* gold aluminum telluride (AuAlTe2) (I-42m): r2SCAN+rVV10 shifted to the HSE06 gap long-wavelength refractive index 2.87, electronic contribution to the dielectric constant 8.22, optical constant n at 589 nm 3.25, long-wavelength Δn 0.153, Δn(589 nm) 0.156, E_onset (direct absorption, α = 1/μm) 2.49 eV
* intermetallic MgIn11 (P4/mmm): r2SCAN indium 5s density of states at the Fermi energy per eV per indium atom 0.13, indium 5p density of states at the Fermi energy per eV per indium atom 0.29